compound & symmetry & theory & ΔE$_f$ [eV atom⁻¹] \\
\hline
AgBi2S3Cl & P21/m & r²SCAN & -0.5 \\